DFT results

HSE06 hybrid DFT run on Mg4PtZnGe2 in P-6m2 (remark: without LO-TO splitting) finished: highest phonon wavenumber at q = 0 (without LO–TO splitting) = 317 cm^-1
r2SCAN meta-GGA run on monoclinic Sr2La2O2S3 in C2/m (remark: without LO-TO splitting) finished: highest phonon wavenumber at q = 0 (without LO–TO splitting) = 531 cm^-1
DFT-LDA run on tetragonal potassium sodium zinc phosphide (KNaZn2P2) in P4mm (remark: without LO-TO splitting) finished: highest phonon wavenumber at q = 0 (without LO–TO splitting) = 299 cm^-1
GGA-PBEsol run on hexagonal ZrAuHg4 intermetallic in P6/mmm (remark: without LO-TO splitting) finished: highest phonon wavenumber at q = 0 (without LO–TO splitting) = 137 cm^-1
r2SCAN meta-GGA run on orthorhombic indium aluminum phosphide (InAl3P4) in Pmm2 (remark: without LO-TO splitting) finished: highest phonon wavenumber at q = 0 (without LO–TO splitting) = 443 cm^-1
r2SCAN+rVV10 run on tetragonal gold fluoride (AuF) in I4/mmm (remark: without LO-TO splitting) finished: highest phonon wavenumber at q = 0 (without LO–TO splitting) = 227 cm^-1
GGA-PBEsol run on SnGe7Si4 in P1, +1.6% biaxial strain in the (001) plane, other dimensions held (remark: without LO-TO splitting) finished: highest phonon wavenumber at q = 0 (without LO–TO splitting) = 440 cm^-1
r2SCAN+D4 run on Rb2AsBr5 in I4mm (remark: without LO-TO splitting) finished: highest phonon wavenumber at q = 0 (without LO–TO splitting) = 282 cm^-1